an O vacancy near the interface of SiO2 on the polar faces of 4H-SiC (1.7 Å from the C-face 4H-SiC (000-1) interface (interface 2) into the amorphous SiO2, bonded to 2 Si) was studied in HISS (remark: one site in one model; a metastable level in HSE06; the same calculation in HSE06 missed its lab check), where its transition level above valence band of 4H-SiC (+2/+1) equals 1.04 eV and its transition level above valence band of 4H-SiC (+1/0) equals 1.19 eV.